Q: What does DFT (r2SCAN) give for monoclinic K2Cr2NpS6 (C2/m)?
A: The effective mass of electrons is 1.40 m₀.

Task: estimate the r²SCAN+rVV10 result for CsTl4Cl5 (Immm).
Answer: effective mass of electrons 0.55 m₀

Task: estimate the r²SCAN+U result for cubic BiCu3Co4O12 (Im-3).
Answer: effective mass of electrons 2.20 m₀

Q: What does DFT (r2SCAN) give for bismite (Bi2O3)?
A: The effective mass of electrons is 0.79 m₀.

Task: estimate the DFT (r2SCAN) result for tetragonal CaHgCdF6 (P42nm).
Answer: effective mass of electrons 0.58 m₀

Task: estimate the r²SCAN+rVV10 result for CsNaTiSe3 (Cmcm).
Answer: effective mass of electrons 0.88 m₀

Q: What does r²SCAN+rVV10 give for Rb5LaO4 (Pmmn)?
A: The effective mass of electrons is 0.49 m₀.

Task: estimate the DFT (r2SCAN) result for monoclinic Na2Rh2TiO6 (C2/m).
Answer: effective mass of electrons 3.40 m₀